Simulation summary

ScAu (space group Pm-3m), dilute Fe solute by r²SCAN (remark: it replaces Au; with a chemical potential of -1.28 eV for the replaced atom) => solution energy relative to the elemental solute 0.54 eV
BaRu2Ge2 (space group No. 70), dilute Ga dopant by r²SCAN (remark: it replaces Ge; with a chemical potential of -1.17 eV for the replaced atom) => solution energy relative to the elemental solute -0.48 eV